Simulation summary

compound  space group  system  functional  εzz (z normal to the (11-20) plane) [%]
wurtzite ZnO  P63mc  +1.6% biaxial strain in the (11-20) plane  r2SCAN meta-GGA  -1.715
MgCd4S5  R3m  -1.2% biaxial strain in the (11-20) plane  HSE06 hybrid DFT  1.169
Ga5P3Sb2  R3m  (11-20) in-plane biaxial strain of +2%  r2SCAN meta-GGA  -1.046
AlB2N3  P3m1  (11-20) in-plane biaxial strain of +1%  r2SCAN meta-GGA  -0.449
BeZn2STe2  P63mc  (11-20) in-plane biaxial strain of -3%  HSE06 hybrid DFT  2.459
hcp Ir  P63/mmc  +2.4% biaxial strain in the (11-20) plane  r2SCAN meta-GGA  -1.568
MgLaNi2P2  P-3m1  (11-20) in-plane biaxial strain of -0.5%  r2SCAN meta-GGA  0.354
Ga3VO7  R3m  -1% biaxial strain in the (11-20) plane  r2SCAN meta-GGA  1.080